DFT results

compound	space group	case	theory	result
Ga4P3Sb	I-42m	-	optPBE-vdW	calculated smallest direct gap 0.914 eV
Ta2Nb5(1 1 0) surface	I4/mmm, No. 139	9.3 Å film	PBEsol	work function 4.68 eV